{"compound": "Ru(0001) (bare) vs. AlN(0001) (top Al sites: 3/4 NH2, 1/4 NH3)", "system": "initial uptake of tricarbonyl(trimethylenemethane)ruthenium after the inhibitor aniline (100 Pa; a full layer wherever it stays), under 10 Pa of precursor", "method": "transition-state theory on r2SCAN+rVV10 (no better than guessing on published processes)", "remark": "this method missed its lab check on sticking probabilities; first steps on ideal surfaces, not a film's selectivity; this approach missed its lab check on selectivity; uptake on AlN may be too low; uptake on Ru(0001) may be too high", "log10 of the uptake rate ratio of Ru(0001) to AlN at 150 °C": 19.8, "log10 of the uptake rate ratio of Ru(0001) to AlN at 250 °C": 16.8, "log10 of the uptake rate ratio of Ru(0001) to AlN at 350 °C": 14.6}
{"compound": "isolated system of one neutral bromine atom and one neutral indium atom", "system": "lowest electronic state found, head-on collision, vs. center-of-mass energy", "method": "scalar-relativistic ωB97M-V", "remark": "not checked against measurements", "distance of closest approach at 1 eV [Å]": 1.885, "distance of closest approach at 3 eV [Å]": 1.814, "distance of closest approach at 10 eV [Å]": 1.654, "distance of closest approach at 30 eV [Å]": 1.433, "distance of closest approach at 100 eV [Å]": 1.152, "distance of closest approach at 300 eV [Å]": 0.912}
{"compound": "a-In–Ga–Zn–O with cation ratio In:Ga:Zn = 10:1:1", "system": "O atom (bonded to 4 In; 2.85 Å from the defect) at an O vacancy (charge 0; the missing O was bonded to 2 In and 1 Ga; nearest metals Ga at 1.8 Å, In at 2.1 Å, In at 2.6 Å, In at 3.1 Å and In at 3.2 Å)", "method": "r²SCAN", "remark": "such values missed their lab check; a learned potential made the glass; it may ionize in a larger cell", "¹⁷O quadrupolar coupling constant C_Q [MHz]": 2.38, "asymmetry parameter of the nuclear quadrupole interaction": 0.88}
{"compound": "zinc-blende boron monophosphide", "system": "hydrogen interstitial (H_i), -1 charge state, excluding phonon scattering by free carriers", "method": "HSE06 (partly with r2SCAN force constants) + T-matrix and Boltzmann transport", "remark": "the same calculation in r2SCAN missed its lab check on dopants that give free carriers; from a small supercell, whose images affect the defect strongly", "κL at 300 K with 1 × 10¹⁷ defects/cm³ [W/(m·K)]": 535, "lattice thermal conductivity κL (300 K, 1e18 defects/cm³) [W/(m·K)]": 525, "lattice thermal conductivity at 300 K for a defect concentration of 1 × 10¹⁹ cm⁻³ [W/(m·K)]": 468, "lattice heat conductivity for 1 × 10²⁰ defects per cubic centimetre at 300 K [W/(m·K)]": 324, "300 K lattice thermal conductivity at a defect density of 1E21 cm-3 [W/(m·K)]": 175}
{"compound": "isolated system of one neutral cadmium atom and one neutral antimony atom", "system": "CM-frame energies, classical scattering off the repulsive wall of the lowest electronic state found", "method": "scalar-relativistic ωB97M-V", "remark": "not checked against measurements", "diffusion cross-section Q⁽¹⁾ at E = 100 eV [Å²]": 5.45, "diffusion cross-section Q⁽¹⁾ at E = 300 eV [Å²]": 3.58, "diffusion cross-section Q⁽¹⁾ at E = 1000 eV [Å²]": 2.02, "diffusion cross-section Q⁽¹⁾ at E = 3000 eV [Å²]": 1.10}
{"compound": "the reaction SiH2Cl2* → SiHCl2* + H* on Si-terminated C54-TiSi2(111) precovered with 10.3 Cl per nm²", "system": "1.36 nm² cell", "method": "rev-vdW-DF2", "remark": "this method missed its lab check on clean surfaces' barriers; the layer has a lower arrangement that the search missed; the surface itself rearranges; counts from the reactant's rearranged layer; the top may be too high, as its layer is in a higher form than the reactant's; may include a further rebuilding of the surface", "apparent activation energy relative to the gas-phase reactant [eV]": 1.23}
{"compound": "Al(110) slab, initially bare, with S surface coverage of 6.7 atoms per square nanometre", "system": "reaction H2S(g) → S(surface) + H2(g), A = 0.90 nm² per surface cell", "method": "r2SCAN+rVV10", "remark": "this method missed its lab check; a rebuilt layer, which a real surface needn't reach", "mean energy of reaction for building up this coverage from zero [eV]": -1.92}
{"compound": "wurtzite ZnO with Li on 25% of the cation sites and Al on 25% of the cation sites", "system": "stress-free, one quasi-random Zn24Li12Al12O48 cell", "method": "r2SCAN+rVV10", "average effective coordination number of O": 3.6, "mean interatomic distance from O to its bonded neighbors [Å]": 1.885}
{"compound": "La-substituted Hf site in an a-HfO2 layer stack contacted by Ti3AlC(001) electrodes", "system": "interface 1, a-HfO2 side, 9.3 Å from the electrode's surface plane, site bonded to 7 O, 7.2×10¹³ /cm²", "method": "r²SCAN", "remark": "one site in one model", "electron transfer to the electrode from the defect (QTAIM/Bader), number of electrons": -0.07, "QTAIM atomic charge of La [e]": 2.12, "d_min of the La atom (bond to O) [Å]": 2.26}
{"compound": "bimolecular gas-phase addition step SiH2Cl2 + RuO4 → RuO3(SiH2ClO)Cl", "method": "ωB97X-D3(BJ)", "net charge on the Ru atom in reactant 1 by Hirshfeld partitioning [e]": 1.07, "Si–Cl bond length (reacting bond, second reactant) [Å]": 2.04, "Mayer bond order (MBO) of the reactive Si–Cl bond in the second reactant": 1.18, "Hirshfeld partial charge on the Si atom of the second reactant [e]": 0.35}
{"compound": "CH2/Ru(10-11) adsorption system", "method": "rev-vdW-DF2", "net Bader charge of the adsorbate [e]": -0.44, "ΔWF on adsorption, 0.93 nm² per adsorbate [eV]": -0.25, "harmonic ν_max of the adsorbate [cm-1]": 2969}
{"compound": "PSG with a 1:8 P:Si atomic ratio (modeled as Si32P4O74)", "system": "reaction P=O + NH3 → P(NH2)-OH of one molecule with one P=O bond, for the bond with the lowest-lying transition state identified", "method": "PBE0-D3(BJ) on r2SCAN+rVV10 geometries", "remark": "barely checked against measurements; the glass is a bond-switching model; probably about 0.2 eV too low, to judge by coupled cluster on molecules; includes the molecule's move from another atom, where it may react more easily", "E_act with respect to the molecule's most favorable state next to the bond [eV]": 1.65}
{"compound": "adsorbate-free Cu(110)", "system": "etch step SF6(g) → 2 F (each on 2 Cu) + SF4 (on 1 Cu), where the SF4 is held only through its F, with no bond from its S to the surface (SF6 breaking its S-F bond), A = 1.08 nm² per surface cell", "method": "r2SCAN+rVV10", "r(F-S) at the TS, bond broken [Å]": 1.70, "lower bound for the TS imaginary mode (magnitude) [cm-1]": 311}
{"compound": "bare tungsten(110)", "system": "reaction Hf(NMe2)4 → C8H23HfN4* + H* (by C-H scission; Hf(NMe2)4 = tetrakis(dimethylamido)hafnium) at a full inhibitor layer of methanesulfonic acid (bound by MeSO3H → CH3SO3* + ½ H2; 6.1 per nm²), less one molecule per cell,, 1.48 nm² supercell, gas pressure 10 Pa", "method": "transition-state theory on rev-vdW-DF2//r2SCAN+rVV10", "remark": "not checked against measurements; a lower path may exist; a product has no bond to the surface, and might desorb; an unconfirmed saddle; assumes that the H is carried off; its electronic state is in doubt; the inhibitors move aside, over an unknown barrier; with estimated vibrations", "log10(net TOF / s⁻¹) at 150 °C, without competing reactions": -19.1, "log10(net TOF / s⁻¹) at 250 °C, without competing reactions": -16.8, "log10(net TOF / s⁻¹) at 350 °C, without competing reactions": -15.2}
{"compound": "amorphous SiO2 surface bearing 4.1 OH groups per nm²", "system": "reaction [C2H3O2]* + Hf(OtBu)4 → OtBu* + [C2H3O2]Hf(OtBu)3 (Hf(OtBu)4 = tetrakis(tert-butoxo)hafnium) at a full inhibitor layer of acetic acid (bound by AcOH + OH* → C2H3O2* + H2O; 3.4 per nm²), 1.45 nm² supercell, gas pressure 10 Pa", "method": "transition-state theory on r2SCAN+rVV10", "remark": "not checked against measurements; an unconfirmed saddle; one patch of a glass that a learned potential made; the slab has a lower form; with estimated vibrations", "log10(net TOF / s⁻¹) at 150 °C, without competing reactions": -5.5, "log10(net TOF / s⁻¹) at 250 °C, without competing reactions": -5.6, "log10(net TOF / s⁻¹) at 350 °C, without competing reactions": -5.7}
{"compound": "Ga-doped wurtzite Al0.67Sc0.33N with Ga on 16.7% of cation sites", "system": "(0001) growth plane, -1% biaxial strain, disorder represented by a single quasi-random Al24Sc16Ga8N48 supercell", "method": "r²SCAN", "remark": "not checked against measurements", "longitudinal acoustic velocity along c (open circuit) [km/s]": 8.49}
{"compound": "a 4-atom Ni cluster on bare β-Mo2N(001)", "system": "unreacted with the surface", "method": "PBEsol", "remark": "the same calculation in r2SCAN+rVV10 missed its lab check", "energy of the heaped or upright form less the flat-lying form [eV]": 1.59}
{"compound": "reaction B(NH2)2(NHB(OH)(NH2)) + H2O → B(NH2)3 + B(OH)2(NH2) in aqueous solution", "system": "1 molar in pure water, molecules treated as undissociated, explicit solvent omitted", "method": "ωB97M-V/SMD//B3LYP-D4", "remark": "checked against only a few measurements", "Gibbs free energy change for the reaction at 25 °C [kJ mol⁻¹]": -40.1, "ΔE_elec of reaction [kJ mol⁻¹]": -17.8}
{"compound": "Al-doped wurtzite Zn0.67Mg0.33O with Al on 8.33% of cation sites and charge-compensating vacancies on 4.17% of cation sites", "system": "zero stress, one Zn26Mg16Al4O48 special quasirandom structure (SQS), single-domain", "method": "PBEsol", "remark": "the same calculation in r2SCAN+rVV10 missed its lab check", "d33 [pm/V]": 23.5, "d31 [pm/V]": -9.6, "d15 [pm/V]": -11.3, "d33,f of a substrate-clamped film along the c axis [pm/V]": 11.22}
{"compound": "polar orthorhombic HfO2 with Ti substituting for 9.38% of the cations", "system": "σ = 0, one Hf29Ti3O64 SQS supercell, coherent polarization reversal with polar/spacer layer exchange", "method": "r²SCAN", "remark": "the same calculation in r2SCAN+rVV10 missed its lab check; real films switch at far lower fields", "intrinsic switching field from the maximum slope of the energy path, forward [MV/cm]": 15.2, "ideal coercive field from the steepest point of the switching energy profile, backward [MV/cm]": 15.1}
{"compound": "reaction of IrH(PF3)4(g) with 2 O2(g) to give Ir(s), 4 POF3(g) and 1/2 H2(g)", "method": "ωB97M-V with measured sublimation enthalpies", "remark": "this method missed its lab check", "reaction enthalpy ΔH at T = 298 K [eV]": -9.17}
{"compound": "non-crystalline Al2O3 layer over a non-crystalline InGa3Zn2O8 underlayer", "system": "Ga atom (bonded to 4 O at 1.85 to 2.00 Å; 1.8 Å from the defect's centre; 0.8 Å into the amorphous Al2O3 from the interface) at an O vacancy with added 2 H (charge +4; 0.7 Å into the amorphous InGa3Zn2O8 from the interface) in a stack", "method": "HSE06", "remark": "one small model of the interface; includes a wider rearrangement of the stack; the passivant doesn't stay bonded at the defect", "ground-state IAO charge of Ga [e]": 1.16}
{"compound": "FSG (SiOF) with 7 at.% F (modeled as Si36F8O68)", "system": "one NH3 molecule", "method": "r2SCAN on r2SCAN+rVV10 geometries", "remark": "not checked against measurements; the glass is a bond-switching model", "ΔE_sol (free gas → lowest-energy site, negative if exothermic, median over 5 cells) [eV]": -0.39}
{"compound": "Al(C2H5)3Br + TiBr3 → Al(C2H5)2Br + Ti(C2H5)Br3 reaction with all species adsorbed on Al-terminated Al3Ti(110)", "method": "harmonic transition-state theory on rev-vdW-DF2", "remark": "this method missed its lab check on barriers; the program warned about an electronic state; the barrier may be too low, as DFT didn't follow the whole path; a reactant or product has no intact minimum", "log10 of the forward rate coefficient in s⁻¹ per surface site at 200 °C, for unit coverages of the reactants": 7.5, "log10 of the forward rate coefficient in s⁻¹ per surface site at 300 °C, for unit coverages of the reactants": 8.2, "log10 of the forward rate coefficient in s⁻¹ per surface site at 400 °C, for unit coverages of the reactants": 8.8}
{"compound": "gas-phase dissociation Ru(CO)4(NCMe) → Ru(CO)3(NCMe) + CO", "system": "NCMe: acetonitrile", "method": "PBE0-D3(BJ)//ωB97X-D3(BJ)", "remark": "not checked against measurements", "energy required to break the bond at T = 0 K [eV]": 1.24}
{"compound": "polar orthorhombic Hf0.5Zr0.5O2 with Ce substituting for 6.25% of the cations", "system": "(111)-oriented film at +1% epitaxial strain, biaxial, one Hf15Zr15Ce2O64 special quasirandom structure, uniform switching in which polar layers become spacers and vice versa", "method": "PBEsol", "remark": "the same calculation in r2SCAN+rVV10 missed its lab check; another path to the same state is lower; real films switch at far lower fields", "intrinsic switching field from the maximum slope of the energy path, forward [MV/cm]": 12.9, "ideal coercive field from the steepest point of the switching energy profile, backward [MV/cm]": 12.7}
{"compound": "gaseous ZrCl3(Me-amd)⁺", "system": "doublet, cation of: trichloro(N,N'-dimethylacetamidinato)zirconium", "method": "ωB97X-D3(BJ)", "ZPE correction [eV]": 3.661}
{"compound": "β-Si3N4(0001) with 6.0 NH2 and 6.0 NH per nm²", "system": "reaction N-AlMe2* + NH3 + NH3 → N-AlMe(NH2)* + CH4 + NH3 (co-reactant's ligand exchange; following N-H* + AlMe3 → N-AlMe2* + CH4; the grafted Al is bonded to one N and two NH2 of the surface), 1.50 nm² cell", "method": "r2SCAN+rVV10", "Bader charge of the reacting Al atom at the transition state [e]": 2.47, "Bader charge of the reacting C atom at the transition state [e]": -0.61}
{"compound": "gaseous TaHF", "system": "name: fluorohydridotantalum", "method": "PBE0-D3(BJ)//ωB97X-D3(BJ)", "remark": "the doublet is spin-contaminated, so the true gap may differ much; a ground state's spin is unsure", "change in electronic energy from quartet to doublet [eV]": 0.24}
{"compound": "gas-phase reaction between Al(CH3)2Cl and atomic H yielding Al(CH2)(CH3)Cl and H2 by abstraction", "method": "ωB97M-V//ωB97X-D3(BJ)", "molar reaction enthalpy ΔrH at T = 298 K [kJ mol⁻¹]": -17.3, "ΔrG(100 °C, 1 bar) [kJ mol⁻¹]": -23.4, "ΔrG(200 °C, 1 bar) [kJ mol⁻¹]": -25.7, "ΔrG(300 °C, 1 bar) [kJ mol⁻¹]": -28.1, "ΔrG(400 °C, 1 bar) [kJ mol⁻¹]": -30.7}
{"compound": "first transition state in the aqueous cleavage of the Si-O bond of SiF3-OSi(OH)3 (a cluster model of SiO2) by water (helped by H2PO4⁻)", "system": "3 further explicit waters, etchant at 1 mol/L, associative path; at this point: Si-O forms", "method": "ωB97M-V/SMD//B3LYP-D4", "remark": "the vibrations don't confirm a saddle", "WBI of the Si–O bond to the leaving group": 0.77, "q_IAO(central Si) [e]": 2.09, "IAO charge on the leaving O [e]": -1.03, "Wiberg bond index of the forming Si–O bond": 0.19}
{"compound": "[Pt(H2O)4]²⁺ + C2H8N2 = [Pt(C2H8N2)(H2O)2]²⁺ + 2 H2O (aqueous)", "system": "ligand, in any protonation state: ethylenediamine", "method": "PBE0-D3(BJ)/SMD//B3LYP-D4 with 12 explicit outer waters", "remark": "the same calculation in ωB97M-V/SMD missed its lab check; the method's mean absolute error on like measurements is 2.2 log units; a structure keeps a stray imaginary mode", "log10 K_assoc at T = 25 °C": 29.9}